DFT (PBE) run on Tl [P6_3/mmc] finished: density of states within about 0.2 eV of the Fermi level = 0.444 states/eV per atom, Drude plasma energy (mean over directions) = 7.032 eV, Drude plasma energy (in the basal plane) = 6.505 eV, Drude plasma energy (along c) = 7.981 eV, resistivity times mean free path, ρλ (mean over directions) = 11.96 10⁻¹⁶ Ω m², resistivity times mean free path, ρλ (in the basal plane) = 13.99 10⁻¹⁶ Ω m²
DFT (PBE) run on PbZrO3 [I4/m], at the lattice parameters of PbTiO3 finished: mean distance to the nearest neighbour = 2.033 Å, mean distance from the Zr site to its 4 nearest neighbours = 1.993 Å
SevenNet-l3i5 (machine-learned potential) run on K2CuAsCl6 [Fm-3m], at the lattice parameters of K2CuSbCl6 finished: lowest optical phonon at the zone centre (negative if imaginary) = -76.46 cm⁻¹
optB88-vdW run on ZrTiMo2Si4 [Pmm2] finished: density of states within about 0.2 eV of the Fermi level = 0.674 states/eV per atom
WC run on HfNb7N8 [P2/m] finished: volume = 10.8 Å³/atom
TPSS run on GePH6F, sheet finished: electron effective mass = 0.62 m_e
PET-OMAD-S+D3(BJ) (machine-learned potential) run on ordered WS1.5Se0.5 [P3m1], -1% isotropic strain within the (0001) plane finished: energy relative to the unstrained cell = 3.356 meV/atom, mean in-plane stress, positive in tension = -3.197 GPa
WC run on Co8Si3Ge [Pm] finished: magnetic moment = 0.16 μB/atom
DFT-LDA run on PbSn [P2/c] finished: density of states within about 0.2 eV of the Fermi level = 0.569 states/eV per atom, mean Fermi velocity = 9.716 10⁵ m/s
DFT (PBE) run on Pb2ZrTiO6 [I4/m], +3% biaxial strain in the (001) plane finished: calculated smallest direct gap = 2.218 eV
DFT-LDA run on RbCdCl3 [P6_3mc] finished: electron effective mass = 0.35 m_e
revTPSS run on In6GaSbAs6 [R3m] (remark: doubtful: it includes the strain energy of another functional's geometry) finished: formation energy = -0.17 eV/atom
PET-OMat-S (machine-learned potential) run on AlWN2 [P-3m1] finished: elastic constant C44 = 201.0 GPa, Poisson's ratio (Hill average) = 0.236, longitudinal speed of sound in a polycrystal = 7.370 km/s, transverse speed of sound in a polycrystal = 4.332 km/s, elastic Debye temperature = 677.9 K
DFT (PBE) run on Mg6TeSO12 [R-3] finished: calculated smallest direct gap = 3.152 eV
DFT-LDA run on AlBN2 [P-4m2] finished: lattice constant a = 2.777 Å, lattice constant c = 4.102 Å, density = 3.456 g/cm³, mean distance to the nearest neighbour = 1.681 Å, shortest distance from Al to its first shell of neighbours = 1.831 Å, longest distance from Al to its first shell of neighbours = 1.831 Å
MACE-MPA-0 (machine-learned potential) run on CaRhO2S [P4/mmm] finished: elastic constant C44 = 17.91 GPa, Poisson's ratio (Hill average) = 0.317, longitudinal speed of sound in a polycrystal = 5.449 km/s, transverse speed of sound in a polycrystal = 2.819 km/s, elastic Debye temperature = 375.0 K
PBE+D3(BJ) run on BiSbSTe2 [R3m], -1% isotropic strain within the (0001) plane finished: lattice constant a = 4.155 Å, lattice constant c = 29.24 Å, density = 7.044 g/cm³, mean distance to the nearest neighbour = 2.918 Å, shortest distance from Bi to its first shell of neighbours = 3.019 Å, longest distance from Bi to its first shell of neighbours = 3.272 Å
DFT-LDA run on anti-Ruddlesden–Popper Ba4As2O [I4/mmm] finished: calculated smallest direct gap = 0.569 eV
revTPSS run on In4YAs3N8 [P3m1] finished: density of states within about 0.4 eV of the Fermi level = 0.105 states/eV per atom
DFT-LDA run on Sc2O3 [P6/mmm] finished: calculated smallest direct gap = 1.654 eV [measured: Sc2O3 (cubic, Ia-3): band gap = 6.0 eV]
DFT (PBE) run on TmMn3Cd2 [P6/mmm] finished: formation energy = 0.16 eV/atom
PBE0@PBE run on ZrWO5 [I4mm], under 10 GPa pressure finished: calculated smallest direct gap = 4.237 eV
PBE+U run on Eu2NiMoO6 [Fm-3m] finished: volume = 12.6 Å³/atom
DFT (PBEsol) run on Ba2AlVO6 [Pmm2] (remark: doubtful) finished: hole mass (harmonic mean over directions) = 1.455 m_e